Computed values

According to PET-OMat-S (machine-learned potential), ordered Hf₅Zn₀.₅Cd₀.₅ (space group I4/mmm) has a volume of 21.7 Å³/atom.
At the PBEsol+SOC level, Se₂V (space group R3m) (pressurized to 1 GPa) shows a density of states within about 0.2 eV of the Fermi level of 0.498 states/eV per atom, a largest spin moment on one atom of 0.799 μB and a largest orbital moment on one atom, in size of 0.003 μB.
According to HSE06, RbCsAg3AuSb2 (space group Cm) has a theoretical smallest direct gap of 1.419 eV, a shear modulus (Hill average) of 4.87 GPa, a Young's modulus (Hill average) of 13.56 GPa, a Poisson's ratio (Hill average) of 0.393, a longitudinal speed of sound in a polycrystal of 2.305 km/s and a transverse speed of sound in a polycrystal of 0.968 km/s.
According to HSE06, ordered Pd₄Sn₀.₅Ge₀.₅ (space group C2/m) has a volume of 16.6 Å³/atom.
According to HSE06+D3(BJ), AsPSeTe₂ (space group C2/m) (remark: doubtful: it includes the strain energy of another functional's geometry) has an energy of mixing from Te2As2Se and Te2P2Se in the R-3m structure of 9.152 meV/atom.
At the r2SCAN level, ordered MgSi₀.₅Ge₀.₅P₀.₅Sb₁.₅ (space group P1) shows a hole mass (harmonic mean over directions) of 0.215 m_e, a highest zone-centre vibration of the computed cell of 425.9 cm⁻¹ and an energy of mixing from Mg2Si2PSb3 and Mg2Ge2PSb3 in the C2 structure of -0.766 meV/atom.
According to HSE06, BiSb₇ (space group R3m) has a theoretical band gap of 0.00 eV.
According to PBEsol, C₄Nb₂SiTi (space group P3m1) has a volume of 12.7 Å³/atom.